Computed values

compound; symmetry; system; method; remark; result
In-Ga-Zn oxide (amorphous, 1:3:2 metal atomic ratio); -; "O atom (bonded to 1 Ga and 2 Zn; 3.98 Å from the defect) at an O vacancy holding one H (charge -1; as H on metal; the missing O was bonded to 2 Ga and 1 Zn; nearest metals Ga at 1.5 Å, Ga at 1.6 Å, Zn at 2.0 Å, Ga at 3.5 Å and Zn at 3.5 Å)"; LAK on r2SCAN geometries; "such values missed their lab check; a learned potential made the glass; metals trap two of the electrons, and in HSE06 such forms are almost never as stable as charge +1"; C_Q (e²qQ/h) of ¹⁷O -3.12 MHz
alpha-cristobalite SiO2 (101) surface carrying 4.9 × 10¹⁴ single silanols/cm²; -; "band of the Si-O stretch of OH bonded to Si (mixed with the bend of OH bonded to Si; motion of the slab's own bonds; the lower in wavenumber of 2 such; one mode per cell) at the reacting site after the step O-H* + Hf(MeCp)2Me(OMe) → O-Hf(MeCp)2Me* + MeOH, 1.6 nm² per periodic cell"; r2SCAN+rVV10; the product may have lower forms; "mean bond distance of the stretching bonds 1.621 angstrom; bond-projected interatomic force constant in Cartesian coordinates 27.3 eV/Å²; contribution of the assigned motion to the band 49 %"
amorphous In-Ga-O with In:Ga = 1:1; -; "In atom (with a share of the trapped electrons; neighbours O at 2.09, 2.11 and 2.14 Å; nearest metal In at 2.76 Å; 1.99 Å from the defect) at an O vacancy with one H 3.4 Å away (charge -1; as H on metal; the missing O was bonded to 3 In and 1 Ga; the metals nearest to the vacant site are In at 1.5 Å, In at 2.0 Å, Ga at 2.2 Å, In at 3.3 Å and Ga at 3.6 Å)"; LAK ΔSCF on r2SCAN geometries; "not checked against measurements; a learned potential made the glass; metals trap two of the electrons, and in HSE06 such forms are almost never as stable as charge +1; without the cell's charged background, about 0.2 eV higher per unit of positive charge"; ΔBE(In 3d) relative to the In mean in the defect-free film -0.29 eV
Co(0001) clean surface; -; reaction TaCl5 → TaCl4* + Cl* (dissociative adsorption), in-plane supercell area 0.84 nm²; transition-state theory on rev-vdW-DF2//r2SCAN+rVV10; r2SCAN+rVV10 missed its lab check on barriers; "base-10 logarithm of the rate constant (s⁻¹) at 100 °C, with the adsorbed state as the initial state 11.2; base-10 logarithm of the rate constant (s⁻¹) at 200 °C, with the adsorbed state as the initial state 11.5; base-10 logarithm of the rate constant (s⁻¹) at 300 °C, with the adsorbed state as the initial state 11.7; base-10 logarithm of the rate constant (s⁻¹) at 400 °C, with the adsorbed state as the initial state 11.8"
bare α-Al2O3(1-102); -; ordered monolayer of the sulfonic acid C6H6O3S (R-SO3H → RSO3* + H*, R = phenyl, H* on a surface anion), 4.11 molecules per nm², 2 per cell; rev-vdW-DF2; "this kind of calculation missed its lab check; such changes were mostly too negative"; work function change upon coating (vacuum level shift, no band bending) -1.90 eV
sinoite (Si2N2O); -; C–O complex (C_N–O_N), charge +1, spin 1/2, about C1 symmetry, nucleus: O with 2 Si at 1.61 to 1.63 Å, 2.76 Å from the atom with the most spin; DFT-HSE06; -; integrated p spin density inside the atomic PAW sphere 0.015 electrons
ZrSiO4 (amorphous); -; reaction Zr-O + NH3 → Zr-NH2 + H-O of one molecule with one Zr-O bond, at one representative 2.24 Å Zr–O bond, attacked Zr coordinated by 6 O, leaving O by 1 Si and 2 Zr at 106° and 129° to that bond; rev-vdW-DF2 on r2SCAN+rVV10 geometries; "not checked against measurements; a learned potential made the glass; other bonds change too; the search is unsure in glasses with a metal"; energy of the pre-reaction complex relative to the gas-phase molecule and the bare glass -1.05 eV
fluorinated anatase TiO2(001), with 4.7 terminal F per nm², after adsorbing 0.8 HF per nm²; -; removal of one surface atom as TiF4(g), 1.28 nm² cell; rev-vdW-DF2//r2SCAN+rVV10; "not checked against measurements; a rebuilt layer, which a real surface needn't reach; an upper bound"; lowest-energy removal cost among the sites examined, any ligands taken off the surface 3.82 eV
hydroxylated wurtzite ZnO(0001) surface with 5.6 OH per nm² in bridge sites; -; "C atom (in C2H7O3Sn; bonded to 3 H and O; one of 2 alike) of the adsorbed product of the step O-Sn(OMe)3* + H2O → O-Sn(OH)(OMe)2* + MeOH (earlier: Sn(OMe)4 monomer binds at O-H and loses OMe as MeOH), 0.92 nm⁻² coverage"; PBEsol ΔSCF on r2SCAN+rVV10 geometries; "not checked against measurements; the slab has an unscreened polarization field; the product may have lower forms"; core-level C 1s binding-energy shift (relative to C bonded to 3 H and O in gaseous Sn(OMe)4) -2.68 eV
gaseous La(SiMe3)Cl2; -; name: dichloro(trimethylsilyl)lanthanum; binary-encounter-Bethe (BEB) theory on Hartree-Fock orbitals with an ωB97M-V threshold; not checked against measurements; "maximum total EI cross section 23.5 Å²; electron energy at which the ionization cross section peaks 68 eV"
protolytic elimination of CH4 from BCl(CH3)2 + HCl to form BCl2CH3 in the gas phase; -; -; ωB97M-V//ωB97X-D3(BJ); -; "Eckart tunneling correction factor for the highest transition state at 100 °C 2.2; Eckart tunneling correction factor for the highest transition state at 200 °C 1.6; Eckart tunneling correction factor for the highest transition state at 300 °C 1.4; Eckart tunneling correction factor for the highest transition state at 400 °C 1.2"
one F atom replacing one O atom in amorphous Ga-Zn oxide (Ga:Zn atomic ratio 1:1); -; O site originally coordinated by three Ga atoms at 1.88, 1.88 and 1.97 Å; DD-PBE0; "a learned potential made the glass; not checked against measurements; one site in one model"; Fermi level, counted upwards from the conduction band minimum, at which the ion takes two electrons and parts into a neutral O vacancy and a distant ion (charge +1) -0.50 eV
OH-terminated MgO(111) (initial bridging hydroxyl density 13.1 nm⁻²) with HCl adsorbed at a coverage of 6.6 nm⁻²; -; 0.92 nm² slab cell; HSE06//r2SCAN+rVV10; a rebuilt layer, which a real surface needn't reach; change in the vacuum level from the unmodified surface, with potentials aligned deep in the slab 4.02 eV
amorphous Ga-Zn-O with Ga:Zn = 5:1; -; "Ga atom (bonded to 5 O; to 4 O without the defect; 3.23 Å from the defect) at interstitial H (charge -1; as a hydroxyl; nearest metals Ga at 2.4 Å, Ga at 2.6 Å, Ga at 2.7 Å, Zn at 3.0 Å and Ga at 3.2 Å)"; DFT-r2SCAN; "not checked against measurements; a learned potential made the glass; metals trap two of the electrons; without the cell's charged background, about 0.2 eV higher per unit of positive charge; with the core hole its sign may differ"; "Ga 1s binding energy shift without final-state effects, relative to the Ga average in the defect-free film -0.37 eV; initial-state ΔBE(Ga 1s) vs. the same atom without the defect -0.23 eV"
the gas-phase dissociative electron attachment e⁻ + RuCpH(CO) → RuCp(CO)⁻ + H; -; -; CCSD(T)//ωB97X-D3(BJ); "not checked against measurements; some of this molecule's thresholds have a large triples correction"; 0 K thermochemical threshold energy 1.77 eV
OsAl; Pm-3m; iodine trapped by the osmium vacancy, I coordination: 8 Al + 6 Os, vacancy E_f included, I ref.: HI with H2 evolved, Os ref.: pure element; PBEsol on rescaled r2SCAN geometries; not checked against measurements; "dissolution energy neglecting zero-point vibrations 3.89 eV; solution energy including r2SCAN zero-point energy 3.90 eV"
InAl3As4; P-43m; Co on Al's site, an ordered alloy; DD-RSH-CAM; "may be too deep; this method missed its lab check on levels"; "zero-phonon line for electron capture in charge state 0 2.01 eV; lattice relaxation energy for electron capture by the 0 charge state 0.13 eV; mean energy of the phonons coupled to electron capture by a center of charge 0 27 meV; lower limit on the Huang–Rhys factor for electron capture by a center of charge 0 4.7; classical barrier for electron capture by multiphonon emission at a center of charge 0 6.89 eV; luminescence band maximum for radiative capture of an electron by the defect with charge 0 1.88 eV"
Y replacing Hf in the TiN(001) / a-HfO2 / TiN(001) stack with 5.2 O atoms per nm² in excess; -; at interface 1, 2.8 Å away from the last atomic plane of the electrode, bonded to 1×N and 7×O, 8.6×10¹³ cm⁻²; DFT-PBEsol; one site in one model; "defect-induced gain in Bader electrons of the electrode -0.31; Bader charge on Y 2.17 e"
ZrB2; P6/mmm; substitutional Os impurity at the B site (Os_B), chemical potentials bounded by the elemental phases or spontaneous vacancy formation, competing compounds not considered; RPBE on r2SCAN geometries; "not checked against measurements; may not be converged with the cell's size"; "dissolution energy of Os from bulk Os (Zr-rich) 4.76 eV; dissolution energy of Os from bulk Os (B-rich) 6.26 eV"
Pd located at the Σ7 (321)[-111] symmetrical tilt grain boundary in body-centred cubic Mo; -; substitutional at the most open Mo site, one solute per 0.93 nm²; DFT-r2SCAN; this method missed its lab check; E_seg vs. substitutional solute in bulk Mo (E_seg < 0: segregation favored) -0.65 eV
surface step Ir(cyclo[CCH2CH2CHCHCH2CH2CH])(C5H4Et)* → Ir(C5H4Et)* + cyclo[CCH2CH2CHCHCH2CH2CH]* on Ir(100); -; -; harmonic transition-state theory on r2SCAN+rVV10//rev-vdW-DF2; "the same calculation in rev-vdW-DF2 missed its lab check on barriers; an adsorbate's ring lies on the surface, and has nearly left its metal; the saddle has no imaginary mode on a rigid slab; the barrier may be too low, as DFT didn't follow the whole path"; "log10(k1/s⁻¹), forward step, T = 200 °C 2.4; log10(k1/s⁻¹), forward step, T = 300 °C 4.2; log10(k1/s⁻¹), forward step, T = 400 °C 5.5"
charge-compensated Pr-doped tetragonal Hf0.5Zr0.5O2 (P42/nmc) with Pr on 6.25% of cation sites and vacancies on 1.56% of O sites; -; σ = 0, single SQS configuration, Hf15Zr15Pr2O63; DFT-PBEsol; "not checked against measurements; the tetragonal cell is distorted, and is tetragonal only on average; 4f levels left out"; calculated band gap (counting any defect levels) 4.0 eV
aqueous [Sn(C2H4NO2)2]; -; "distorted pyramidal, with the ion at the apex, singlet, ligand bound by 2 amine N and 2 carboxyl O; ligand, in any protonation state: glycinate"; ωB97M-V/SMD//B3LYP-D4 with no outer waters; -; "Wiberg bond index between Sn and the carboxyl O of the ligand 0.42; WBI(Sn–N_amine) 0.34"
C; Fd-3m; substitutional vanadium impurity, charge 0, spin 1/2, about D2d symmetry, nucleus: C with 3 C at 1.50 to 1.51 Å and 1 V at 1.81 Å, 1.81 Å from the atom with the most spin, mean of 4 alike; DD-PBE0 on HSE06 geometries; -; "carbon-13 contact hyperfine coupling -15.5 MHz; ¹³C anisotropic hyperfine parameter b (A∥ = a + 2b) -0.58 MHz; ∫(ρ↑ − ρ↓) dV over the atom's Voronoi cell -0.002 electrons"
hexagonal GaN; -; Li–Be complex (Li_Ga–Be_i), net magnetization 1 μB (q = +1), 0 μB (q = 0); DFT-r2SCAN; "it has rearranged away from the named sites; the same atoms are lower as another defect; one charge would lose its carrier to a band; depends on the cell's size; from an extrapolated curve; such values missed their lab check"; "relaxation energy in charge state +1, from the equilibrium geometry of charge state 0 0.20 eV; HR factor, q = +1, starting at the q = 0 geometry 4.7"
zinc-blende GaAs; F-43m; interstitial N, net spin 0 μB at charge +1 and 1 μB at charge 0, in a metastable form at charge +1; DFT-r2SCAN; "one charge would lose its carrier to a band; this method missed its lab check"; "trap level Et − Ev (+1/0) -0.10 eV; trap depth Ec − Et (+1/0) 1.06 eV"
BaF2(111) surface; -; reaction Ba(PMe3)* + 2 F* → Ba vacancy + BaF2(PMe3)(g) at a top Ba atom (originally bonded to 7 F), 1.48 nm² slab cell; RPBE//r2SCAN+rVV10; not checked against measurements; E_des(etch product) 3.71 eV
Si-H bond cleavage in SiH2(GeH3)-H (SiGe cluster model) by aqueous NH2O⁻; -; associative pathway, 3 additional explicit waters, etchant concentration 1 mol/L; DLPNO-CCSD(T)/CBS//B3LYP-D4 plus ωB97M-V/SMD solvation; "this method missed its lab check; the change with temperature is unreliable"; per-bond log10 TST rate (rate in s⁻¹) for 1 M etchant at T = 80 °C -0.6
monoclinic HfO2; -; C–Si complex (C_O–Si_Hf), charge -1, spin 1/2, on the O site with 4 Hf at a mean 2.20 Å, about C1 symmetry, nucleus: O with 3 Hf at 2.06 to 2.11 Å, 2.56 Å from the atom with the most spin; DFT-HSE06; this charge is never the stable one; "¹⁷O principal hyperfine coupling constant (smallest in magnitude) -20.7 MHz; ¹⁷O HFC principal value Aii (second largest in magnitude) -21.0 MHz; ¹⁷O principal hyperfine coupling constant (largest in magnitude) -58.5 MHz; core-polarisation term of the isotropic ¹⁷O HFCC 10.1 MHz"
ordered Hf0.5Zr0.5O2; Pc; Y–Y complex (Y_Zr–Y_Zr), ordered alloy, lowest-energy configuration for each charge state; DD-r2SCAN; "the pair may not be bound; not checked against measurements"; "lowest principal value of the elastic dipole tensor for q = -2, EF = E_VBM (positive = expansive) 12.7 eV; P2 (principal elastic dipole components ordered P1 ≤ P2 ≤ P3, positive = expansive), q = -2, EF = E_VBM 23.4 eV; highest principal component of the elastic dipole tensor, P_max (charge state -2, Fermi level at the valence band maximum, positive for expansion of the host) 24.7 eV"
aqueous oxidation of the Si-Ge bond of Si(OH)-Ge at a corner of a ten-atom cage cut from silicon and capped with H, as on a (111) face, with Si elsewhere (a cluster model of SiGe) by peracetic acid; -; stepwise oxidation mechanism, 3 additional explicit waters, etchant concentration 1 mol/L; ωB97M-V/C-PCM//B3LYP-D4; "this method missed its lab check; ωB97M-V's barriers for Ge and SiGe are far above those from measured etch rates"; "Δ‡G at 25 °C (greatest increase from the reactants or any preceding local minimum) 94.6 kJ mol⁻¹; per-bond log10 TST rate (rate in s⁻¹) for 1 M etchant at T = 25 °C -3.8"
β-Si3N4(0001) slab carrying 6.0 NH2 and 6.0 NH per square nanometer; -; one impact of a neutral 25 eV Ar atom, incident along the normal, on a line that passes 1.55 Å from H 0.1 Å above the top and 0.40 Å from H 0.8 Å below the top, slab at 0 K, depths below the host's highest atom, negative above it; r2SCAN molecular dynamics; one trajectory, not a mean; "instantaneous projectile kinetic energy (t = 1.2 fs) 25.03 eV; instantaneous projectile kinetic energy (t = 7.1 fs) 24.91 eV; instantaneous projectile kinetic energy (t = 13 fs) 24.25 eV; instantaneous projectile kinetic energy (t = 19 fs) 21.70 eV; instantaneous projectile kinetic energy (t = 26 fs) 13.52 eV; instantaneous projectile kinetic energy (t = 28.7 fs) 9.77 eV"